Calculated properties

clean Si(100)-p(2×2) surface with asymmetric dimers, C atom (in C4H13N2Si; bonded to 3 H and N; C-N 1.49 Å; one of 3 alike) of reacted SiH(NMe2)3 (split into C4H13N2Si (on Si) and C2H6N (on Si)), adsorption density 0.85 nm⁻² by PBEsol ΔSCF on r2SCAN+rVV10 geometries (remark: not checked against measurements; other products may be lower) → ΔEB(C 1s) relative to gas-phase 3DMAS (C bound to 3 H and N) 0.20 eV
pristine TiN (100) facet, C atom (in C5H5; bonded to H and 2 C, and to Ti of the surface; one of 2 alike) of the adsorbed product of the step RuCp2 → Ru(C5H5)* + C5H5*, adsorption density 0.86 nm⁻² by PBEsol ΔSCF on r2SCAN+rVV10 geometries (remark: not checked against measurements; the product may have lower forms) → C 1s XPS chemical shift vs. C bonded to H, 2 C and Ru in RuCp2 vapor with the work function of the adsorbate-free surface added -2.90 eV